Computed values

BaPtGa (P213) / r2SCAN / G 12.4 GPa / E 34.7 GPa / Poisson ratio 0.40 / mass density 8.23 g/cm^3 / K 58.0 GPa / universal anisotropy index A^U 0.06
hexagonal Ba1 Mg6 Y1 (P-6m2) / r2SCAN / G 10.1 GPa / E 27.4 GPa / Poisson ratio 0.35 / mass density 2.73 g/cm^3 / K 30.6 GPa / universal anisotropy index A^U 2.2
monoclinic Ge2 Mo1 V6 (C2/m) / r2SCAN / G 88.2 GPa / E 231 GPa / Poisson ratio 0.31 / mass density 7.39 g/cm^3 / K 201 GPa / universal anisotropy index A^U 0.15
orthorhombic Ba3 In1 P3 (Pnma) / r²SCAN+rVV10 / G 21.7 GPa / E 54.4 GPa / Poisson ratio 0.26 / mass density 4.71 g/cm^3 / K 36.8 GPa / universal anisotropy index A^U 0.16
Sc6Pt5Ga (P2/m) / r2SCAN / G 38.9 GPa / E 106 GPa / Poisson ratio 0.37 / mass density 10.1 g/cm^3 / K 131 GPa / universal anisotropy index A^U 0.38
Sr4SnSi3 (Pmm2) / r2SCAN / G 30.9 GPa / E 75.0 GPa / Poisson ratio 0.21 / mass density 3.89 g/cm^3 / K 43.3 GPa / universal anisotropy index A^U 0.21
orthorhombic Au3 Ga3 Sr1 (Pmmn) / r2SCAN / G 26.0 GPa / E 70.4 GPa / Poisson ratio 0.35 / mass density 10.5 g/cm^3 / K 79.4 GPa / universal anisotropy index A^U 0.91
LiAuSb (F-43m) / r2SCAN / G 6.5 GPa / E 18.9 GPa / Poisson ratio 0.45 / mass density 8.35 g/cm^3 / K 62.0 GPa / universal anisotropy index A^U 0.07